DFT results

formula  space group  case  functional  bond angle θ(Si-F-Hf) [degrees]
HfSiO4  I4_1/amd  (F_O + Ti_Hf) complex, charge -1, Cs symmetry, atom: the defect's F, with 1 Si and 1 Hf as neighbours  DFT (r2SCAN)  169